[r2SCAN] nitrogen-on-oxygen substitutional defect in amorphous indium-gallium-zinc oxide (In:Ga:Zn molar ratio of 5:1:6), O site originally coordinated by Ga (1.82 Å) and two In (2.15 and 2.16 Å) (remark: a learned potential made the glass; not checked against measurements, and a related check on crystals missed; the RPA puts such levels lower in energy; one site in one model; may include the glass's own relaxation): transition level ε(−/+) measured down from the CBM = 0.07 eV